First-principles data

compound & symmetry & theory & maximum magnetic moment on an individual atom [Bohr magnetons] & saturation magnetization [T] & magnitude of the spin polarization at the Fermi level [%] & energy advantage of parallel spin alignment over the best alternative arrangement [meV per magnetic atom] \\
\hline
MoO$_6$RuSc & P4$_2$nm & r2SCAN & 0.70 & 0.11 & 100 & 24 \\